DFT results

## NbWS3Se [C2/m], +0.75% biaxial strain in the (100) plane
optB88-vdW results
remark: doubtful
density of states within about 0.4 eV of the Fermi energy: 0.465 states/eV per atom

## Fe3CoPt3Ni5 [Pmmm, orthorhombic], +1.5% [001]/[100] shear strain
PBE results
density of states within about 0.4 eV of the Fermi energy: 0.827 states/eV per atom
spin polarization ratio near the Fermi energy: -52.08 %
largest local spin magnetic moment μ_spin: 3.051 μB

## Ni5CuAl6 [Cmmm, orthorhombic], +2.4% [001]/[100] shear strain
r2SCAN results
density of states within about 0.4 eV of the Fermi energy: 0.333 states/eV per atom

## Nb3AlC2 [P63/mmc]
PBE results
density of states within about 0.4 eV of the Fermi energy: 0.300 states/eV per atom

## TiWTaC3 [C2/c]
r2SCAN results
density of states within about 0.4 eV of the Fermi energy: 0.340 states/eV per atom

## Pb6C5Ge [R3, rhombohedral]
r2SCAN+rVV10 results
density of states within about 0.4 eV of the Fermi energy: 0.060 states/eV per atom

## ordered Ga0.5Al2.5N2As [P3m1, trigonal], under biaxial strain of -1.5% in the (0001) plane
r2SCAN results
density of states within about 0.4 eV of the Fermi energy: 0.119 states/eV per atom

## SbB2N3 [Cmcm, orthorhombic]
TPSS results
density of states within about 0.4 eV of the Fermi energy: 0.293 states/eV per atom

## Nb5B2Si [I4/mcm]
PBEsol results
density of states within about 0.4 eV of the Fermi energy: 0.395 states/eV per atom

## Si3C [P3m1, trigonal], under biaxial strain of +2.4% in the (0001) plane
LDA results
density of states within about 0.4 eV of the Fermi energy: 0.145 states/eV per atom

## MoSnS3Se [P3m1, trigonal], with the lattice vectors of MoReS3Se
LDA results
density of states within about 0.4 eV of the Fermi energy: 0.287 states/eV per atom

## CoNi3Si8 [Pmmm], -1.5% biaxial strain in the (001) plane
PBEsol results
density of states within about 0.4 eV of the Fermi energy: 0.185 states/eV per atom
E(ε) − E(0): 6.174 meV atom⁻¹
average in-plane stress (σ_xx + σ_yy)/2 (tensile > 0): -5.317 GPa